Calculated properties

## tetragonal SrCu<sub>4</sub>Sn<sub>2</sub> in No. 140
r2SCAN meta-GGA results
percent change of axes for 1 percent of volume (a): 0.37
percent change of axes for 1 percent of volume (c): 0.25

## hexagonal La<sub>7</sub>Rh<sub>3</sub> in No. 186
r2SCAN meta-GGA results
percent change of axes for 1 percent of volume (a): 0.29
percent change of axes for 1 percent of volume (c): 0.42

## Co2Al5 in P63/mmc
r2SCAN meta-GGA results
percent change of axes for 1 percent of volume (a): 0.34
percent change of axes for 1 percent of volume (c): 0.32

## orthorhombic LaGaOSe<sub>2</sub> in No. 29
r2SCAN meta-GGA results
percent change of axes for 1 percent of volume (a): 0.32
percent change of axes for 1 percent of volume (b): 0.42
percent change of axes for 1 percent of volume (c): 0.27

## hexagonal TlScS<sub>2</sub> in No. 194
r2SCAN meta-GGA results
percent change of axes for 1 percent of volume (a): 0.35
percent change of axes for 1 percent of volume (c): 0.30

## Ba2CoSi2O7 in C2/c
r²SCAN+U results
percent change of axes for 1 percent of volume (a): 0.28
percent change of axes for 1 percent of volume (b): 0.36
percent change of axes for 1 percent of volume (c): 0.26

## ScCoB4 in Pbam
r2SCAN meta-GGA results
percent change of axes for 1 percent of volume (a): 0.29
percent change of axes for 1 percent of volume (b): 0.28
percent change of axes for 1 percent of volume (c): 0.42

## Cu2InAlSeS3 in P1
r2SCAN meta-GGA results
percent change of axes for 1 percent of volume (a): 0.35
percent change of axes for 1 percent of volume (b): 0.34
percent change of axes for 1 percent of volume (c): 0.31